First-principles data

With LAK, we obtain for vacancy-ordered double perovskite cesium hexachlorotungstate(IV) a N(E) within ~0.2 eV of E$_F$ of 1.349 states/eV per atom.